crystal; symmetry; system; method; remark; result
cubic Cu; Fm-3m; atomic P_ads on the (111) face, unreconstructed, with the A step (close-packed, with a square microfacet), on the vicinal (557) surface with terraces 12.4 Å wide, one P per 7.6 Å of step; DFT (PBEsol); the same calculation in r2SCAN+rVV10 missed its lab check; "terrace-to-step segregation energy (lowest-energy site on each, positive for enrichment at steps) 0.96 eV; change in step energy per unit length on moving P from the terrace to the step -127 meV/Å; log₁₀ of the step/terrace Boltzmann population ratio per site at 25 °C (lowest-energy site of each, dilute limit) 16.3; log₁₀ of the step/terrace Boltzmann population ratio per site at 200 °C (lowest-energy site of each, dilute limit) 10.2; log₁₀ of the step/terrace Boltzmann population ratio per site at 400 °C (lowest-energy site of each, dilute limit) 7.2"
cubic Rh; Fm-3m; Mn solute atom at the (111) surface, unreconstructed, with the B step (close-packed, with a triangular microfacet), on the vicinal (332) surface with terraces 12.3 Å wide, one Mn per 8.0 Å of step; DFT (PBEsol); the same calculation in r2SCAN+rVV10 missed its lab check; "terrace-to-step segregation energy (lowest-energy site on each, positive for enrichment at steps) 0.19 eV; change in step energy per unit length on moving Mn from the terrace to the step -24 meV/Å; log₁₀ of the step/terrace Boltzmann population ratio per site at 25 °C (lowest-energy site of each, dilute limit) 3.3; log₁₀ of the step/terrace Boltzmann population ratio per site at 200 °C (lowest-energy site of each, dilute limit) 2.1; log₁₀ of the step/terrace Boltzmann population ratio per site at 400 °C (lowest-energy site of each, dilute limit) 1.5"
hexagonal Ru; P6₃/mmc; atomic P_ads on the (0001) face, unreconstructed, with the A step (close-packed, with a square microfacet), on the vicinal (01-19) surface with terraces 10.5 Å wide on average, between A and B steps in turn, one P per 8.1 Å of step; DFT (PBEsol); the same calculation in r2SCAN+rVV10 missed its lab check; "terrace-to-step segregation energy (lowest-energy site on each, positive for enrichment at steps) 0.85 eV; change in step energy per unit length on moving P from the terrace to the step -105 meV/Å; log₁₀ of the step/terrace Boltzmann population ratio per site at 25 °C (lowest-energy site of each, dilute limit) 14.3; log₁₀ of the step/terrace Boltzmann population ratio per site at 200 °C (lowest-energy site of each, dilute limit) 9.0; log₁₀ of the step/terrace Boltzmann population ratio per site at 400 °C (lowest-energy site of each, dilute limit) 6.3"
cubic Co; Fm-3m; In solute atom at the (111) surface, unreconstructed, with the B step (close-packed, with a triangular microfacet), on the vicinal (332) surface with terraces 11.3 Å wide, one In per 7.3 Å of step; r²SCAN+rVV10 on rescaled PBEsol geometries; this method missed its lab check; "terrace-to-step segregation energy (lowest-energy site on each, positive for enrichment at steps) 0.38 eV; change in step energy per unit length on moving In from the terrace to the step -51 meV/Å; log₁₀ of the step/terrace Boltzmann population ratio per site at 25 °C (lowest-energy site of each, dilute limit) 6.5; log₁₀ of the step/terrace Boltzmann population ratio per site at 200 °C (lowest-energy site of each, dilute limit) 4.1; log₁₀ of the step/terrace Boltzmann population ratio per site at 400 °C (lowest-energy site of each, dilute limit) 2.9"